Simulation summary

compound  system  theory  remark  Se(attacked)–Se(leaving) distance [Å]  distance between the attacked Se and the attacking H of the molecule [Å]  H(attacking)–H(transferred) distance [Å]  separation between the departing selenium and the hydrogen being transferred [Å]
a-As2Se3  reaction Se-Se + H2 → Se-H + H-Se of one molecule with one Se-Se bond, at one 2.37 Å bond picked as typical, with the attacked Se bonded to 1 Se and 1 As, and the leaving Se to 1 Se and 1 As at an angle of 101° to the bond, in the product  r²SCAN+rVV10  a learned potential made the glass  3.65  1.48  3.09  1.49